At the HSE06 level, Sc4RuPd2Zn (R-3m) shows a frequency of the lowest Γ-point optical mode (negative values denote imaginary frequencies) of 91.14 cm^-1.
At the PET-OMat-S (machine-learned potential) level, ordered SnCd0.5Zn0.5Se2 (No. 121) shows a frequency of the lowest Γ-point optical mode (negative values denote imaginary frequencies) of 33.25 cm^-1.
At the PET-MAD-S 1.6+D3(BJ) (machine-learned potential) level, Al2NP (No. 51) shows a frequency of the lowest Γ-point optical mode (negative values denote imaginary frequencies) of -353.0 cm^-1.
According to PET-OMat-S (machine-learned potential), ZrCu2Ni2In (No. 115) has a frequency of the lowest Γ-point optical mode (negative values denote imaginary frequencies) of 72.06 cm^-1.
At the r2SCAN level, Mg2NaAlSe4 (No. 121) shows a frequency of the lowest Γ-point optical mode (negative values denote imaginary frequencies) of 71.32 cm^-1.
According to LDA, CuAuNiSn2 (No. 156) has a frequency of the lowest Γ-point optical mode (negative values denote imaginary frequencies) of 57.16 cm^-1.
At the PET-OMAD-S+D3(BJ) (machine-learned potential) level, C54H58Ge2 (No. 2) shows a frequency of the lowest Γ-point optical mode (negative values denote imaginary frequencies) of 27.96 cm^-1.
At the MACE-MPA-0 (machine-learned potential) level, Ti3Ni13 (No. 187) shows a frequency of the lowest Γ-point optical mode (negative values denote imaginary frequencies) of 99.23 cm^-1.
At the r2SCAN level, BaSrAu2S2F2 (P4mm) shows a frequency of the lowest Γ-point optical mode (negative values denote imaginary frequencies) of -126.8 cm^-1.
According to rVV10, HfVSe2Te2 (No. 8) has a frequency of the lowest Γ-point optical mode (negative values denote imaginary frequencies) of 69.24 cm^-1.
At the PET-OMat-S+D3(BJ) (machine-learned potential) level, C2H7ClN4O5 (No. 14) (at 4 GPa) shows a frequency of the lowest Γ-point optical mode (negative values denote imaginary frequencies) of 67.00 cm^-1.
According to PET-OMAD-S (machine-learned potential), Ba2PtCu (No. 11) has a frequency of the lowest Γ-point optical mode (negative values denote imaginary frequencies) of 37.60 cm^-1.
At the r2SCAN level, EuPtAl2 (R-3m) shows a frequency of the lowest Γ-point optical mode (negative values denote imaginary frequencies) of 70.50 cm^-1.
At the MACE-MPA-0 (machine-learned potential) level, LaScAl2O6 (P-3m1) shows a frequency of the lowest Γ-point optical mode (negative values denote imaginary frequencies) of 105.9 cm^-1.
At the PBEsol level, zinc germanate (No. 148) (-2% uniaxial strain along [0001]) shows a frequency of the lowest Γ-point optical mode (negative values denote imaginary frequencies) of 61.72 cm^-1.
At the r2SCAN level, BaPt2Si (No. 194) shows a frequency of the lowest Γ-point optical mode (negative values denote imaginary frequencies) of 29.73 cm^-1.